Within LDA, Ca4N2ClI [R-3m] (+2.4% biaxial strain in the (11-20) plane) is found to have an energy relative to the unstrained structure of 9.218 meV/atom and a mean in-plane normal stress in the tension-positive convention of 3.095 GPa.
Within rigid-ion Morse (force field), BaCu2O2 [I41/amd, #141] (under +4.5% shear between [001] and [100]) is found to have an energy relative to the unstrained structure of 1.527 meV/atom and a σ_shear of 0.680 GPa.
Within PBEsol, rock-salt ZrN (under +6.75% shear between [001] and [110]) (remark: doubtful) is found to have an energy relative to the unstrained structure of 18.78 meV/atom.
ZnCd4SSe4 [Imm2, #44] (under +3% shear between [100] and [010]) was studied in MACE-MPA-0 (machine-learned potential), where its energy relative to the unstrained structure equals 0.660 meV/atom and its σ_shear equals 0.251 GPa.
Within optB88-vdW, BaSr3O4 [Pm-3m, #221] ((001) plane strained biaxially by +2%) is found to have an energy relative to the unstrained structure of 7.946 meV/atom and a mean in-plane normal stress in the tension-positive convention of 3.291 GPa.
Within r²SCAN+D3(BJ), Sn3S2Se4 [P3m1, #156] (+1% [0001] uniaxial strain, lateral dimensions fixed) is found to have an energy relative to the unstrained structure of 0.207 meV/atom and a uniaxial normal stress (compression negative) of 0.270 GPa.
Within rVV10, 2H-MoTe2 [P63/mmc] (+2.4% shear strain between [11-20] and [0001]) is found to have an energy relative to the unstrained structure of 0.767 meV/atom and a σ_shear of 0.374 GPa.
InAl3P2As2 [R3m, #160] ((0001) plane strained biaxially by -1%) was studied in PBEsol+D3(BJ), where its energy relative to the unstrained structure equals 2.357 meV/atom and its mean in-plane normal stress in the tension-positive convention equals -1.691 GPa.
Within PBEsol, NaBiHf2O6 [Imm2, #44] (uniaxially strained by +1% along [001]) is found to have an energy relative to the unstrained structure of 0.721 meV/atom and a uniaxial normal stress (compression negative) of 1.760 GPa.
stannite Cu2CdSnS4 (uniaxially strained by +3.6% along [100]) was studied in PET-MAD-S 1.6 (machine-learned potential), where its energy relative to the unstrained structure equals 2.993 meV/atom and its uniaxial normal stress (compression negative) equals 1.323 GPa.
BaTiAs2 [P63/mmc, #194] ((0001) plane strained biaxially by +2.4%) was studied in HISS (remark: doubtful), where its energy relative to the unstrained structure equals 9.415 meV/atom.
pyrite-type SiN2 (uniaxially strained by -1% along [111]) was studied in PBEsol, where its energy relative to the unstrained structure equals 1.911 meV/atom and its uniaxial normal stress (compression negative) equals -8.417 GPa.
Ca4MgTe5 [Immm, #71] (+2% biaxial strain in (001), no Poisson relaxation) was studied in LDA, where its energy relative to the unstrained structure equals 7.682 meV/atom and its mean in-plane normal stress in the tension-positive convention equals 1.997 GPa.
CdHg5Te6 [P3m1] (+0.8% uniaxial strain along [0001]) was studied in r2SCAN, where its energy relative to the unstrained structure equals 0.361 meV/atom and its uniaxial normal stress (compression negative) equals 0.414 GPa.
Si2SnGe [Cc, #9] (uniaxially strained by -1% along [001]) was studied in LDA, where its energy relative to the unstrained structure equals 0.951 meV/atom and its uniaxial normal stress (compression negative) equals -1.323 GPa.
Within WC, Ca2SSe [R-3m] (+0.75% biaxial strain in the (0001) plane) is found to have an energy relative to the unstrained structure of 0.714 meV/atom and a mean in-plane normal stress in the tension-positive convention of 0.777 GPa.
KTaO3 [Pm-3m, #221] (uniaxially strained by +2% along [111]) was studied in rev-vdW-DF2, where its energy relative to the unstrained structure equals 4.488 meV/atom and its uniaxial normal stress (compression negative) equals 5.298 GPa.
Within MS1, half-Heusler YPdSb (-3.6% biaxial strain in (001), no Poisson relaxation) is found to have an energy relative to the unstrained structure of 47.44 meV/atom and a mean in-plane normal stress in the tension-positive convention of -9.806 GPa.
In3Al2P3Sb2 [R3m, #160] (under +2.25% shear between [11-20] and [0001]) was studied in r2SCAN, where its energy relative to the unstrained structure equals 1.164 meV/atom and its σ_shear equals 0.615 GPa.
Mg3ZnO4 [P3m1] (+2% uniaxial strain along [0001], other dimensions held) was studied in r2SCAN, where its energy relative to the unstrained structure equals 3.051 meV/atom and its uniaxial normal stress (compression negative) equals 4.411 GPa.
SnS2 [R-3m, #166] (uniaxially strained by +1.5% along [1-100]) was studied in r²SCAN+D3(BJ), where its energy relative to the unstrained structure equals 1.934 meV/atom and its uniaxial normal stress (compression negative) equals 1.787 GPa.
Within rVV10, In3GaSe3S [R3m] (+3% shear strain between [1-100] and [0001]) is found to have an energy relative to the unstrained structure of 0.666 meV/atom and a σ_shear of 0.232 GPa.
Sc2AlN3 [Immm] (-1.5% uniaxial strain along [001]) was studied in PBEsol, where its energy relative to the unstrained structure equals 3.266 meV/atom and its uniaxial normal stress (compression negative) equals -6.640 GPa.
ScGa2AlN4 [Amm2] (+1.5% uniaxial strain along [100], other dimensions held) was studied in PBEsol, where its energy relative to the unstrained structure equals 2.267 meV/atom and its uniaxial normal stress (compression negative) equals 4.528 GPa.